Task: estimate the r2SCAN+U result for the zinc iron aluminum oxide Zn$_{2}$FeAl$_{3}$O$_{8}$ [R-3m] (at T = 600 K).
Answer: 3rd-order/2nd-order force ratio in percent for thermal displacements with classical statistics 18, percentage of the inverse lifetime of heat-carrying phonons due to four-phonon collisions 6 and tunnelling contribution as a percentage of thermal conductivity 7

Q: What does r2SCAN meta-GGA give for Fe1 P1 Se1 [P2$_{1}$/c] (at T = 300 K)?
A: The 3rd-order/2nd-order force ratio in percent for thermal displacements with classical statistics is 11, the percentage of the inverse lifetime of heat-carrying phonons due to four-phonon collisions is 3 and the tunnelling contribution as a percentage of thermal conductivity is 0.00.

Task: estimate the r2SCAN+rVV10 result for Cs1 S4 Sb2 [P-1] (at T = 300 K).
Answer: 3rd-order/2nd-order force ratio in percent for thermal displacements with classical statistics 20, percentage of the inverse lifetime of heat-carrying phonons due to four-phonon collisions 9 and tunnelling contribution as a percentage of thermal conductivity 18

Task: estimate the r2SCAN meta-GGA result for Cd2 I1 P3 [C2/c] (at T = 600 K).
Answer: 3rd-order/2nd-order force ratio in percent for thermal displacements with classical statistics 23, percentage of the inverse lifetime of heat-carrying phonons due to four-phonon collisions 28 and tunnelling contribution as a percentage of thermal conductivity 12

Q: What does r2SCAN+rVV10 give for the barium telluride Ba$_{2}$Te$_{3}$ [P-1] (at T = 300 K)?
A: The 3rd-order/2nd-order force ratio in percent for thermal displacements with classical statistics is 24, the percentage of the inverse lifetime of heat-carrying phonons due to four-phonon collisions is 10 and the tunnelling contribution as a percentage of thermal conductivity is 11.

Task: estimate the r2SCAN+U result for B2 Fe3 O6 [Pnnm] (at T = 600 K).
Answer: 3rd-order/2nd-order force ratio in percent for thermal displacements with classical statistics 21, percentage of the inverse lifetime of heat-carrying phonons due to four-phonon collisions 11 and tunnelling contribution as a percentage of thermal conductivity 26

Q: What does r2SCAN meta-GGA give for the rubidium palladium sulfide Rb$_{2}$Pd$_{3}$S$_{4}$ [Fmmm] (at T = 300 K)?
A: The 3rd-order/2nd-order force ratio in percent for thermal displacements with classical statistics is 21, the percentage of the inverse lifetime of heat-carrying phonons due to four-phonon collisions is 17 and the tunnelling contribution as a percentage of thermal conductivity is 4.

Task: estimate the r2SCAN meta-GGA result for the zinc manganese sulfide Zn$_{3}$MnS$_{4}$ [P3m1] (at T = 600 K).
Answer: 3rd-order/2nd-order force ratio in percent for thermal displacements with classical statistics 30, percentage of the inverse lifetime of heat-carrying phonons due to four-phonon collisions 34 and tunnelling contribution as a percentage of thermal conductivity 2